## Cu in Fm-3m, Mg_Cu-B_i pair, 108-site supercell, 4.07 Å apart, sharing 1 host neighbour, B beside 6 Cu
r2SCAN results
remark: not checked against measurements; the lone B has another site of nearly the same energy; may not be converged with the k-mesh
E_b (positive if bound): 0.004 eV

## bare Mo(110) slab, reaction MoO2Cl2 → MoO2Cl* + Cl* at a full inhibitor layer of pivalic acid (bound by tBuCOOH → C5H9O* + O* + ½ H2; 2.6 per nm²), less one molecule per cell,, 1.54 nm² cell
rev-vdW-DF2//r2SCAN+rVV10 results
remark: not checked against measurements
energy change of reaction from isolated reactants to adsorbed products: -4.44 eV

## β-Si3N4 in P63/m, C on Si's site next to a vacancy of Si, charge 0, spin 1, about C1 symmetry
PBEsol on HSE06 geometries results
remark: the ground state is unsure
net unpaired spin on all carbon atoms combined: 0.00 electrons
net unpaired spin on all nitrogen atoms combined: 1.93 electrons
net unpaired spin on all silicon atoms combined: 0.07 electrons

## Os2Al3 in I4/mmm, 0.2 at.% excess Os
r2SCAN + transition-state theory with r2SCAN vibrations results
remark: this method missed its lab check on diffusion in compounds; uses lower magnetic states in which it wasn't relaxed; a lower path may exist
E_a of the formula-unit net-transport diffusivity (not tracer) at 300 °C, ⊥ c: 3.04 eV
log10 of the mass-transport (not tracer) diffusion coefficient of whole formula units in cm²/s at 100 °C in the basal plane: -44.6
log10 of the mass-transport (not tracer) diffusion coefficient of whole formula units in cm²/s at 300 °C in the basal plane: -30.3
log10 of the mass-transport (not tracer) diffusion coefficient of whole formula units in cm²/s at 400 °C in the basal plane: -26.4
basal-plane Arrhenius prefactor of the formula-unit diffusivity for net mass transport, non-tracer: 0.0003 cm²/s
diffusional activation volume, net transport of stoichiometric formula units rather than tracer, in-plane (basal): 0.49 atomic volumes

## fcc Cu(111) / 1 atomic plane of bcc Mo(110) / fcc Cu(111) junction, listed from the bottom up, matched at 10:8:10 surface cells, strained by up to 1.1%, each crystal's close-packed rows turned from the last one's by 6° then 6°, the two leads aligned
r2SCAN results
remark: an idealized interface
interlayer spacing at the Mo/top Cu interface: 2.24 Å
shortest Mo–Cu(upper) distance: 2.63 Å

## TiN(001)/a-Al2O3/TiN(001) MIM structure with 5.2 added oxygen atoms per nm², Al atom (bonded to 5 O at 1.75 to 1.99 Å; 4.0 Å into the amorphous Al2O3 from the electrode's outer plane) in a stack
PBEsol ΔSCF on r2SCAN geometries results
remark: atoms' shifts narrowly missed their lab check; one small model of the interface; the stack has a lower, rebuilt form; the shift's zero is unsure by a few tenths of an eV; the frozen core made Al's shifts 12% off in test molecules
core-level shift (CLS) of Al 2p from its mean binding energy in amorphous Al2O3 between 3 and 5.5 Å from the metal: -0.28 eV
initial-state component of the Al 2p BE shift (vs. mean BE 3–5.5 Å from the metal in a-Al2O3): -0.28 eV
Al 2p binding-energy shift due to final-state effects (reference: average line in amorphous Al2O3, 3 to 5.5 Å from the metal): 0.00 eV

## wz-CoO(0001) with 5.7 bridging OH nm⁻², as a model of the native oxide on cobalt, reaction O-H* + Hf(NMe2)4 → O-Hf(NMe2)3* + HNMe2 (Hf(NMe2)4 = tetrakis(dimethylamido)hafnium) at a full inhibitor layer of aniline (bound by aniline + OH* → C6H6N* + H2O; 3.6 per nm²), 1.40 nm² cell
rev-vdW-DF2//r2SCAN+rVV10 results
remark: not checked against measurements; a product has no bond to the surface, and might desorb; a surface atom is drawn up, over an unknown barrier; this method nearly closes the oxide's gap
energy change of reaction from isolated reactants to adsorbed products: -0.59 eV
energy of the separated products relative to the separated reactants: -0.33 eV

## diamond cubic Si, H(i)–Fe(i) center, charge +1, spin 1, about Cs symmetry
PBEsol on HSE06 geometries results
net unpaired spin on all iron atoms combined: 1.75 electrons
net unpaired spin on all hydrogen atoms combined: -0.02 electrons
net unpaired spin on all silicon atoms combined: 0.27 electrons

## Ga3LaPd2 in P6/mmm, r2SCAN structure
r2SCAN+SOC results
mean Fermi velocity v_F: 8.12 ×10⁵ m/s

## gas-phase reaction Ru(CO)4(PMe3) → Ru(CO)4 + PMe3
a collision-limit estimate on CCSD(T)//PBE0-D3(BJ) results
remark: not checked against measurements
upper limit of log10 k∞ (k∞ in s⁻¹) at 200 °C: -1.2
upper limit of log10 k∞ (k∞ in s⁻¹) at 300 °C: 2.4
upper limit of log10 k∞ (k∞ in s⁻¹) at 400 °C: 5.0

## gaseous SO2Br, name: bromodioxosulfur
binary-encounter-Bethe (BEB) theory on Hartree-Fock orbitals with an ωB97M-V threshold results
remark: not checked against measurements
total cross section for ionization by electron impact at 100 eV: 8.22 Å²
total cross section for ionization by electron impact at 200 eV: 6.78 Å²
total cross section for ionization by electron impact at 500 eV: 4.09 Å²
total cross section for ionization by electron impact at 1000 eV: 2.51 Å²

## HCO* → CO* + H* on Rh(111)
r2SCAN+rVV10//rev-vdW-DF2 results
remark: not checked against measurements; the slab's lower magnetic state isn't used
energy change of the surface reaction, each species adsorbed on its own: -1.15 eV